First-principles data

Compound, Symmetry, Method, Result, experimental value
N6 Ti5 Zr1, C2/m, r2SCAN, mass per unit volume 5.77 g/cm³; decomposition energy ΔEd (compound minus competing phases) 39 meV per atom; E_coh 6.73 eV per atom; total density of states (TDOS) at EF 0.42 per eV per atom, -
Au7 Ir1 Sn8 Zn8, P-42m, r2SCAN, mass per unit volume 10.16 g/cm³; decomposition energy ΔEd (compound minus competing phases) 8 meV per atom; E_coh 3.04 eV per atom; total density of states (TDOS) at EF 0.32 per eV per atom, -
Al1 Fe3 N4, P-4m2, r2SCAN, mass per unit volume 4.78 g/cm³; decomposition energy ΔEd (compound minus competing phases) 32 meV per atom; E_coh 5.08 eV per atom, -
C1 Nb2 Pt1, P63/mmc, r2SCAN, mass per unit volume 11.39 g/cm³; decomposition energy ΔEd (compound minus competing phases) 112 meV per atom; E_coh 7.14 eV per atom; total density of states (TDOS) at EF 0.77 per eV per atom, -
scandium(III) sulfide, P21/m, r²SCAN+rVV10, mass per unit volume 2.95 g/cm³; decomposition energy ΔEd (compound minus competing phases) 42 meV per atom; E_coh 5.70 eV per atom, "Sc2S3 (Fddd): cohesive energy = 5.71 eV per atom (heats of formation); Sc2S3 (orthorhombic, Fddd): density = 2.91 g/cm³ (298 K)"
In1 Pt2 Sc1, P63/mmc, r2SCAN, mass per unit volume 12.22 g/cm³; decomposition energy ΔEd (compound minus competing phases) 30 meV per atom; E_coh 5.44 eV per atom; total density of states (TDOS) at EF 0.57 per eV per atom, -
Ca1 Li2 O4 Ti1, I-42m, r²SCAN+U, mass per unit volume 3.09 g/cm³; decomposition energy ΔEd (compound minus competing phases) 33 meV per atom, -
Ni2 Pd5, P-3, r2SCAN, mass per unit volume 11.00 g/cm³; decomposition energy ΔEd (compound minus competing phases) 12 meV per atom; E_coh 4.27 eV per atom; total density of states (TDOS) at EF 0.69 per eV per atom, -
Na3 O1 Sb1, P-1, r²SCAN+rVV10, mass per unit volume 3.22 g/cm³; E_coh 2.86 eV per atom, -
Ag20 Co27 Ge25 Si1, P-62m, r2SCAN, mass per unit volume 8.72 g/cm³; decomposition energy ΔEd (compound minus competing phases) 78 meV per atom; E_coh 3.93 eV per atom; total density of states (TDOS) at EF 0.33 per eV per atom, -
Bi2 Mg4 O9, Pbcn, r2SCAN, mass per unit volume 6.29 g/cm³; decomposition energy ΔEd (compound minus competing phases) 18 meV per atom; E_coh 4.48 eV per atom, -
Ba3 O4 Zn1, I-43d, r2SCAN, mass per unit volume 5.67 g/cm³; decomposition energy ΔEd (compound minus competing phases) 122 meV per atom; E_coh 4.78 eV per atom, -
sodium disilicate, Pbam, r2SCAN, mass per unit volume 2.68 g/cm³; decomposition energy ΔEd (compound minus competing phases) 108 meV per atom; E_coh 5.47 eV per atom, "Na2Si2O5 (monoclinic, P21/c): density = 2.6 g/cm³"
Cu2 Li2 Si1 Te4, Pnma, r2SCAN, mass per unit volume 5.04 g/cm³; decomposition energy ΔEd (compound minus competing phases) 34 meV per atom; E_coh 3.20 eV per atom, -
ordered Cs0.5Na0.5Sn0.25Si2.75As2.5P0.5, Pm, r2SCAN, mass per unit volume 3.29 g/cm³; decomposition energy ΔEd (compound minus competing phases) 23 meV per atom; E_coh 3.64 eV per atom, -
orthorhombic palladium monogermanide, -, r2SCAN, mass per unit volume 9.21 g/cm³; decomposition energy ΔEd (compound minus competing phases) -27 meV per atom; E_coh 4.41 eV per atom; total density of states (TDOS) at EF 0.26 per eV per atom, -
Al1 Cu3 Li1 O6 Sb1, P6322, r2SCAN, mass per unit volume 5.56 g/cm³; decomposition energy ΔEd (compound minus competing phases) 4 meV per atom; E_coh 4.68 eV per atom, -
C1 N4 Ti1 Zr4, I4/m, r2SCAN, mass per unit volume 6.78 g/cm³; decomposition energy ΔEd (compound minus competing phases) 42 meV per atom; E_coh 7.16 eV per atom; total density of states (TDOS) at EF 0.34 per eV per atom, -
BaSr2BiI2Br, P4/mmm, r2SCAN, mass per unit volume 4.54 g/cm³; decomposition energy ΔEd (compound minus competing phases) 69 meV per atom; E_coh 3.47 eV per atom, -
chalcopyrite BeSiP2, -, r2SCAN, mass per unit volume 2.46 g/cm³; decomposition energy ΔEd (compound minus competing phases) -153 meV per atom; E_coh 4.27 eV per atom, -
Li4Zn2InSbS8, C2, r²SCAN+rVV10, mass per unit volume 3.19 g/cm³; decomposition energy ΔEd (compound minus competing phases) 39 meV per atom; E_coh 3.46 eV per atom, -
ZnBeSi2N4, P21, r2SCAN, mass per unit volume 4.15 g/cm³; E_coh 5.36 eV per atom, -
N1 Sc1 Zr2, Cmmm, r2SCAN, mass per unit volume 5.48 g/cm³; E_coh 6.03 eV per atom; total density of states (TDOS) at EF 0.701 per eV per atom, -
As1 Hf1 O5 Tl1, P41, r2SCAN, mass per unit volume 6.63 g/cm³; decomposition energy ΔEd (compound minus competing phases) 7 meV per atom; E_coh 5.42 eV per atom, -
Pt1 Sn4, Ccce, r2SCAN, mass per unit volume 9.29 g/cm³; decomposition energy ΔEd (compound minus competing phases) 43 meV per atom; E_coh 3.96 eV per atom; total density of states (TDOS) at EF 0.29 per eV per atom, -
Hf4 Ni1 Te3, P4/nmm, r²SCAN+rVV10, mass per unit volume 10.31 g/cm³; decomposition energy ΔEd (compound minus competing phases) 129 meV per atom; E_coh 5.50 eV per atom; total density of states (TDOS) at EF 0.40 per eV per atom, -
GeSiO4, P3121, r²SCAN+rVV10, mass per unit volume 3.59 g/cm³; decomposition energy ΔEd (compound minus competing phases) 62 meV per atom; E_coh 5.80 eV per atom, -
Co3 Pt4, R-3m, r2SCAN, mass per unit volume 16.54 g/cm³; decomposition energy ΔEd (compound minus competing phases) 70 meV per atom; E_coh 5.35 eV per atom; total density of states (TDOS) at EF 0.82 per eV per atom, -
EuTl3, P63/mmc, r2SCAN, mass per unit volume 11.14 g/cm³; decomposition energy ΔEd (compound minus competing phases) 6 meV per atom; E_coh 2.46 eV per atom; total density of states (TDOS) at EF 0.66 per eV per atom, -
Al3 Mo1 Si1 V1, Pc, PBEsol, mass per unit volume 4.94 g/cm³; total density of states (TDOS) at EF 0.39 per eV per atom, -
As1 C3 Zr4, P63/mmc, PBEsol, mass per unit volume 6.89 g/cm³; decomposition energy ΔEd (compound minus competing phases) 0 meV per atom; total density of states (TDOS) at EF 0.31 per eV per atom, -
RbSr5Cr8P8, Cm, r²SCAN+rVV10, mass per unit volume 4.03 g/cm³; decomposition energy ΔEd (compound minus competing phases) 52 meV per atom; E_coh 3.88 eV per atom; total density of states (TDOS) at EF 0.37 per eV per atom, -